Computed values

At the HSE level, Al4NP3 (Amm2) shows a calculated E_gap of 0.4 eV.
At the GGA-PBEsol level, SnGe2SiO8 (C2/m) shows a n∞ (orientational average) of 2.056.
According to r²SCAN, CsHO (Cmc21) ((001)-plane biaxial strain: +3%, cell clamped out of plane) has an E_strained − E_unstrained of 4.421 meV per atom and a direction-averaged in-plane stress σip (positive for tension) of 1.155 GPa.
According to MACE-MPA-0 (machine-learned potential), Ti3Mo2WB6 (C2) has an E_form of -0.8 eV per atom.
According to BLYP, ScZrRuPt (F-43m) (+1% equibiaxial strain in (001)) (remark: doubtful) has an E_strained − E_unstrained of 0.087 meV per atom.
According to AK13, antifluorite magnesium methanide (+0.75% equibiaxial strain in (110)) has a calculated Eg^dir of 1.856 eV.
According to r²SCAN, MgHg4STe4 (I-4m2) (+1.5% equibiaxial strain in (001)) has a volume of 33 Å^3/atom.
At the HSE12s level, Cu2AlInSe4 (I-4) shows a calculated Eg^dir of 1.689 eV.
At the GGA-PBEsol level, Sc2IrAg (P4/mmm) shows a volume of 18 Å^3/atom.
At the r²SCAN level, SnGeO4 (I-4m2) (-1% biaxial strain in the (001) plane) shows a lattice constant a of 3.825 Å, a unit-cell edge length c of 9.793 Å, a calculated density of 5.918 g/cm3, a mean NN distance of 1.917 Å, a shortest O–neighbor distance in the first coordination shell of 1.872 Å and a maximum distance from O to its first-shell neighbors of 2.105 Å.
According to r²SCAN, MnIr8 (I4/mmm) has a volume of 14 Å^3/atom.
At the OFR2 level, TaW4 (R-3m) (-1% biaxial strain in the (11-20) plane) shows a density of states within about 0.2 eV of the Fermi energy of 0.382 states/eV per atom, an E_strained − E_unstrained of 4.972 meV per atom and a direction-averaged in-plane stress σip (positive for tension) of -5.039 GPa.
At the SevenNet-0 (machine-learned potential) level, MnInAl2 (I4/mmm) (remark: without LO-TO splitting) shows a maximum zone-center phonon frequency (no LO-TO splitting) of 249 cm⁻¹.
According to HLE16, MgZnGeO4 (Imma) (remark: doubtful) has a hole eff. mass (directional harmonic avg.) of 1.938 m_e.
At the GGA-PBEsol level, ordered Mg0.25Hg0.75Se (P-43m) shows a lowest zone-centre optic mode frequency (negative when imaginary) of 16.20 cm⁻¹.
At the vdW-DF2 level, ordered Sc0.25Al0.75N (P3m1) (-1% equibiaxial strain in (0001)) shows an E_strained − E_unstrained of 2.765 meV per atom and a direction-averaged in-plane stress σip (positive for tension) of -3.642 GPa.
According to r²SCAN, Sc4Pd4Ag3Au (Imm2) has a density of states within about 0.4 eV of the Fermi energy of 0.511 states/eV per atom, a highest phonon frequency at q = 0 for the cell used in the calculation of 240.9 cm⁻¹ and an enthalpy of mixing ΔH_mix from the I4mm end members ScPdAg and ScPdAu of -4.563 meV per atom.
According to r²SCAN, Sc2OSeF2 (R-3m) has a lowest zone-centre optic mode frequency (negative when imaginary) of 84.11 cm⁻¹, an average high-frequency dielectric constant of 5.953, a n∞ (orientational average) of 2.440 and a signed birefringence (nε − nω) of -0.088.
According to PET-OMat-S (machine-learned potential), KTlInBr3 (Imm2) has an enthalpy of mixing ΔH_mix from the Immm end members KTl2Br3 and KIn2Br3 of -0.027 meV per atom.
At the HSE12 level, MgGa2SnN4 (Pmm2) shows a calculated E_gap of 2.1 eV.
According to SOGGA11, BaAlGaSe4 (Ama2) has a calculated Eg^dir of 3.013 eV.
According to r²SCAN, GeSi8C (R3m) ((10-10)-plane biaxial strain: +1.5%, cell clamped out of plane) has a density of states within about 0.2 eV of the Fermi energy of 0.038 states/eV per atom, an E_strained − E_unstrained of 6.394 meV per atom and a direction-averaged in-plane stress σip (positive for tension) of 3.601 GPa.
According to DFT-LDA, TiTaWMo (Pmmm) has a density of states within about 0.2 eV of the Fermi energy of 1.274 states/eV per atom and an average Fermi velocity of 4.678 10⁵ m/s.
According to MS1, ScZr4TiSi4 (P4/m) has an E_form of -0.8 eV per atom.